Compound & System & Theory & Remark & Fermi level above the conduction band edge [eV] \\
\hline
Zn2SnO4 (P4122) with Ta/(Ta+Sn) = 6.25% (7.7×10²⁰ cm⁻³) & periodic dopants in the neutral charge state, lattice vectors of the r2SCAN-relaxed undoped host, spin-orbit effects omitted & TASK on r2SCAN geometries & not checked against measurements & 0.863 \\